Calculated properties

HSE06 run on Y6RhIn2 in P-62m, neutral Y monovacancy (14-fold site), relative to the pure elements, supercell of 27 atoms (remark: doubtful: it includes the strain energy of another functional's geometry) finished: formation enthalpy = 1.85 eV
MS1 run on InAl5As6 in R3, neutral Al monovacancy (site 1 of 3), relative to the pure elements, supercell of 24 atoms (remark: doubtful: it includes the strain energy of another functional's geometry) finished: formation enthalpy = 4.46 eV
r2SCAN run on Mg3Ir2ZnSi2 in P3m1, neutral antisite Mg on the Ir sublattice (site 2 of 2), relative to the pure elements, supercell of 32 atoms finished: formation enthalpy = 3.84 eV
r2SCAN run on Ti2NbRu6Al3 in P-3m1, neutral antisite Nb on the Ru sublattice (next to 4 Al, 3 Nb and 1 Ti), relative to the pure elements, supercell of 36 atoms finished: formation enthalpy = 1.76 eV
HSE06 run on La3RhIn3Sn2 in P31m, neutral interstitial He atom, relative to the pure elements, supercell of 27 atoms (remark: doubtful: it includes the strain energy of another functional's geometry) finished: formation enthalpy = 1.56 eV
PBEsol run on Ag3PtF7 in Cm, neutral F vacancy (site 2 of 5), 33-atom cell, from the pure elements finished: formation enthalpy = 3.21 eV
r2SCAN run on Sr3RhN3 in P6_3/m, neutral N monovacancy, relative to the pure elements, supercell of 28 atoms finished: formation enthalpy = 1.24 eV
r2SCAN+rVV10 run on Co7Ge in Pmm2, neutral Ge monovacancy, Ge-rich environment, 32 atoms per supercell (remark: doubtful: it includes the strain energy of another functional's geometry) finished: formation enthalpy = 2.07 eV
LDA run on CaYIr4 in F-43m, neutral B interstitial, 24-atom cell, from the pure elements (remark: doubtful: it includes the strain energy of another functional's geometry) finished: formation enthalpy = 0.84 eV
HSE06 run on Y6In2O in Fm-3m, neutral native O interstitial, relative to the pure elements, supercell of 36 atoms (remark: doubtful: it includes the strain energy of another functional's geometry) finished: formation enthalpy = -6.49 eV
r2SCAN-L run on Ca3MgIn12 in P4/mmm, neutral Ca monovacancy (site 1 of 2), relative to the pure elements, supercell of 32 atoms (remark: doubtful: it includes the strain energy of another functional's geometry) finished: formation enthalpy = 1.69 eV
MS1 run on Pd5Cu2Sb in C2/m, neutral Sb monovacancy, relative to the pure elements, supercell of 32 atoms (remark: doubtful: it includes the strain energy of another functional's geometry) finished: formation enthalpy = 3.26 eV
LDA run on TiSn3NbS10 in P3m1, neutral S monovacancy (site 1 of 10), relative to the pure elements, supercell of 45 atoms (remark: doubtful: it includes the strain energy of another functional's geometry) finished: formation enthalpy = 1.75 eV
TM run on Ti3VMn4 in P4/mmm, neutral Mn-on-V antisite, 32-atom cell, from the pure elements (remark: doubtful: it includes the strain energy of another functional's geometry) finished: formation enthalpy = 0.61 eV
PBEsol run on InGaAl2P4 in Pmm2, neutral In-on-Ga antisite, 64-atom cell, from the pure elements finished: formation enthalpy = 0.47 eV
SevenNet-0 (machine-learned potential) run on CaPdO3 in Cmcm, neutral O monovacancy (4-fold site), relative to the pure elements, supercell of 30 atoms finished: formation enthalpy = 1.43 eV
PBEsol run on Hf6CN2 in P-31m, neutral H interstitial, 27-atom cell, from the pure elements finished: formation enthalpy = -1.18 eV
vdW-DF-cx run on Pb7S2Se2Te3 in C2/m, neutral Pb monovacancy (site 1 of 4), relative to the pure elements, supercell of 42 atoms (remark: doubtful: it includes the strain energy of another functional's geometry) finished: formation enthalpy = 2.43 eV
r2SCAN+SOC run on La2Co2Si in R-3m, neutral La monovacancy, relative to the pure elements, supercell of 35 atoms (remark: doubtful: it includes the strain energy of another functional's geometry) finished: formation enthalpy = 2.36 eV
PET-OMat-S+D3(BJ) (machine-learned potential) run on BSF in Amm2, neutral interstitial Li atom, relative to the pure elements, supercell of 24 atoms finished: formation enthalpy = -0.99 eV
r2SCAN run on La3Y2Sn3 in P6_3/mcm, neutral Sn monovacancy, relative to the pure elements, supercell of 32 atoms finished: formation enthalpy = 3.40 eV
HSE06 run on BiTaO4 in Pnc2, neutral Bi-on-Ta antisite, 24-atom cell, from the pure elements (remark: doubtful: it includes the strain energy of another functional's geometry) finished: formation enthalpy = 7.96 eV
PET-OMat-S+D3(BJ) (machine-learned potential) run on TiSi7C8 in Cm, neutral Si monovacancy (site 2 of 7), relative to the pure elements, supercell of 32 atoms (remark: doubtful: the cell, or its vacuum, may be too small for this result) finished: formation enthalpy = 5.68 eV
vdW-DF2 run on Sc3PdO in Cmcm, neutral Sc monovacancy (14-fold site), relative to the pure elements, supercell of 30 atoms (remark: doubtful: it includes the strain energy of another functional's geometry) finished: formation enthalpy = 1.64 eV
r2SCAN+rVV10 run on MgScPdNi in F-43m, neutral Mg vacancy, 32-atom cell, from the pure elements finished: formation enthalpy = 2.37 eV
rev-vdW-DF2 run on Li2SnGeS4 in Cm, neutral Ge monovacancy, relative to the pure elements, supercell of 32 atoms (remark: doubtful: it includes the strain energy of another functional's geometry) finished: formation enthalpy = 4.06 eV
PBEsol run on Y2Pd6B in P4/mmm, neutral Y monovacancy, relative to the pure elements, supercell of 36 atoms finished: formation enthalpy = 3.35 eV
PBEsol run on Ti4C3O in Cmmm, neutral O vacancy, 32-atom cell, from the pure elements finished: formation enthalpy = 4.90 eV
PBEsol run on TaMn3 in P3m1, neutral antisite Ta on the Mn sublattice (site 3 of 5), Ta-rich environment, 36 atoms per supercell (remark: not the ground state; doubtful) finished: formation enthalpy = 0.92 eV
r2SCAN run on In3AlAs2Sb2 in P1, neutral In monovacancy (site 1 of 3), relative to the pure elements, supercell of 32 atoms (remark: doubtful) finished: formation enthalpy = 2.79 eV
optPBE-vdW run on MgNbGa2 in P4/mmm, neutral Mg vacancy, 32-atom cell, from the pure elements (remark: doubtful: it includes the strain energy of another functional's geometry) finished: formation enthalpy = 0.22 eV
PET-OMat-S (machine-learned potential) run on yttrium monoxide in R-3m, neutral O monovacancy, Y-rich environment, 28 atoms per supercell finished: formation enthalpy = 0.52 eV